DFT results

Ag2Au2Al (space group C2/m, monoclinic) | PET-OMAD-S (machine-learned potential) | shear modulus (Hill average): 27.06 GPa | Young's modulus (Hill average): 75.67 GPa | highest zone-centre vibration of the computed cell: 218.5 cm⁻¹ | Poisson's ratio (Hill average): 0.398 | longitudinal speed of sound in a polycrystal: 3.521 km/s | transverse speed of sound in a polycrystal: 1.448 km/s
SrCa5Ge2O2 (space group I4/mmm) | MACE-MPA-0 (machine-learned potential) | shear modulus (Hill average): 46.52 GPa | Young's modulus (Hill average): 112.2 GPa | highest zone-centre vibration of the computed cell: 355.2 cm⁻¹ | Poisson's ratio (Hill average): 0.206 | longitudinal speed of sound in a polycrystal: 6.044 km/s | transverse speed of sound in a polycrystal: 3.678 km/s